formula & case & method & remark & result \\
\hline
hydroxylated ($\bar{1}$11) surface of monoclinic HfO$_2$ with 2.3 terminal and 2.3 bridging OH groups per nm² & surface O atom (bonded to 3 Hf, and to W of the adsorbate; 1.4 Å below the adsorbate-free surface's top heavy atom) beside the adsorbed product of the step O-W(NtBu)2(NMe2)* + H2O → O-W(NtBu)2(OH)* + HNMe2 (earlier: W(NtBu)2(NMe2)2 binds at O-H and loses NMe2 as HNMe2), coverage 0.76 × 10¹⁴ cm⁻² & r2SCAN ΔSCF on r2SCAN+rVV10 geometries & its lab check passed, but had no case like this; the product may have lower forms & binding energy E$_b$ of the oxygen 1s level with respect to the vacuum level of the surface without adsorbates (calibrated to one measured line) 535.33 eV; E$_B$(O 1s) − E$_B$(substrate O 1s) 0.12 eV; initial-state term of ΔE$_B$(O 1s) relative to the substrate line 0.15 eV; ΔBE_final(O 1s) vs. substrate peak -0.03 eV \\
α-cristobalite SiO$_2$(101) surface with 4.9 single silanol groups per nm² & surface O atom (bonded to Si, and to Mn of the adsorbate; 0.4 Å below the adsorbate-free surface's top heavy atom) beside the adsorbed product of the step O-Mn(EtCp)* + HCOOH → O-Mn(O2CH)* + EtCpH (earlier: Mn(EtCp)2 binds at O-H and loses EtCp as EtCpH), coverage 0.61 × 10¹⁴ cm⁻² & r2SCAN ΔSCF on r2SCAN+rVV10 geometries & its lab check passed, but had no case like this; the product may have lower forms & binding energy E$_b$ of the oxygen 1s level with respect to the vacuum level of the surface without adsorbates (calibrated to one measured line) 536.08 eV; E$_B$(O 1s) − E$_B$(substrate O 1s) -1.90 eV; initial-state term of ΔE$_B$(O 1s) relative to the substrate line -1.47 eV; ΔBE_final(O 1s) vs. substrate peak -0.43 eV \\
am-Al$_2$O$_3$ with a surface OH concentration of 7.2 per nm² & surface O atom (bonded to 3 Al; accepting an H bond from O; 2.9 Å below the adsorbate-free surface's top heavy atom) beside the adsorbed product of the step O-H* + Si2Cl6 → O-Si(SiCl3)Cl2* + HCl (SiCl3 = trichlorosilyl), coverage 0.90 × 10¹⁴ cm⁻² & PBEsol ΔSCF on r2SCAN+rVV10 geometries & its lab check passed, but had no case like this; one small patch, and a learned potential made the glass; the surface is metastable, as it has a lower form; the product may have lower forms & binding energy E$_b$ of the oxygen 1s level with respect to the vacuum level of the surface without adsorbates (calibrated to one measured line) 536.01 eV; E$_B$(O 1s) − E$_B$(substrate O 1s) -0.03 eV \\